DFT results

Formula & Space group & Theory & Refr. index & Double refraction \\
\hline
Zn3In2S6 & P2/m, #10 & r2SCAN, of the electrons alone, at long wavelengths & 2.364 & 0.155 \\